Simulation summary

Crystal, Symmetry, Case, Theory, Remark, Result
Pt3Ge, "I4/mcm, no. 140", (301) slab, DFT (r2SCAN), -, surface energy 1.5 J/m²
SrCaGe, "Pnma, no. 62", start: HSE06, G₀W₀@HSE06, -, least direct gap by G0W0 from HSE06 1.11 eV; excess of the least direct gap over the band gap by G0W0 from HSE06 0.02 eV
Ba2GaN, Pnma, -, DFT (r2SCAN), -, net moment 0.0 μB per atom
Ba2SiTe4, P21/m, (10-1) surface, RPBE, -, adsorption energy of H by RPBE 1.39 eV
Hf3GeO8, I-42m, -, PBEsol-1/2, -, excess of the least direct gap over the band gap in PBEsol-1/2 0.10 eV
Rb2W(O2)4, P21/c, (010) surface, r2SCAN+rVV10, about 0.6 eV less on a face of like energy, semilocal electron affinity 2.72 eV; semilocal ionisation energy 5.56 eV
AgPd2F5, "C2/m, no. 12", -, r2SCAN+rVV10, -, density 6.24 g/cm³; energy above competing phases 65 meV/atom; cohesive energy 3.37 eV/atom
AgCd2GaSe2S2, "Fmm2, no. 42", -, r2SCAN+rVV10, -, theoretical band gap 1.2 eV
Fe2WO6, "P42/mnm, no. 136", -, hybrid DFT (HSE06), -, theoretical band gap 3.2 eV
Fe14CoGe, "Cmmm, no. 65", (010) slab, DFT (r2SCAN), -, surface energy 2.4 J/m²
Pb7CuSn8Te16, "P1, no. 1", -, HSEsol, -, volume 32 Å³ per atom
ZnBeTe2, "Pna21, no. 33", -, hybrid DFT (HSE06), -, theoretical band gap 2.8 eV